First-principles data

Calculations on Sr4PtAu (space group P4/mmm) with hybrid DFT (HSE06) yield an electronic density of states near the Fermi level (within about 0.2 eV) of 0.390 states/eV per atom, an isotropic shear modulus μ (Hill approximation) of 9.93 GPa, an aggregate Young's modulus Y (VRH) of 26.78 GPa, an elastic stiffness constant C11 of 44.16 GPa, an elastic stiffness constant C12 of 34.60 GPa and an elastic stiffness constant C13 of 10.15 GPa.

Calculations on ZnCdMnO3 (space group P-3m1, #164) with vdW-DF2 (remark: not the ground state) yield a mean atomic volume of 12 Å³/atom.

With DFT (PBEsol), we obtain for SnZrSr2O6 (space group C2/m, #12) a low-frequency dielectric constant of 25.

Calculations on Cd3HgO4 (space group Pmmm, #47) ([010] axis strained by +3%, remaining dimensions unchanged) with optB88-vdW yield a calculated band gap Eg of 0.0 eV.

With HSE12, we obtain for CdMg2O3 (space group P-3m1, #164) (P = 2 GPa) a mean atomic volume of 10 Å³/atom.

With hybrid DFT (HSE06), we obtain for PtCo3N (space group Pm-3m, #221) a lowest zone-center optical phonon frequency (negative if imaginary) of 144.8 cm-1.

With DFT (r2SCAN), we obtain for SnLi2Na2O4 (space group C2/m, #12) (uniaxially strained by -1.5% along [100]) a largest Sn–ligand distance in the first coordination shell of 2.136 Å and an average transverse strain of 0.219 %.

Calculations on RuCuCaGe2 (space group I-4m2, #119) with DFT (r2SCAN) yield a phonon-limited basal-plane resistivity at 300 K of 27.27 uOhm cm, an e-ph resistivity at 300 K (I ∥ c) of 42.26 uOhm cm, an electron-phonon coupling parameter of 0.410 and a 300 K electron mean free path of 4.857 nm.

Calculations on Ag2MgSiTe4 (space group I-42m, #121) with SCAN (remark: doubtful: it includes the strain energy of another functional's geometry) yield an E_form of -0.3 eV atom⁻¹.

Calculations on NbZr2S3Te3 (space group Cm) with r2SCAN+rVV10+SOC yield an electronic density of states near the Fermi level (within about 0.2 eV) of 0.472 states/eV per atom.

With optB88-vdW+U, we obtain for MnFr2I2Cl4 (space group I4/mmm, #139) (+0.5% equibiaxial strain in (001)) a net magnetic moment μ of 0.3 μB per atom.

Calculations on CuAgYMg (space group F-43m, #216) with LAK yield an E_form of -0.2 eV atom⁻¹.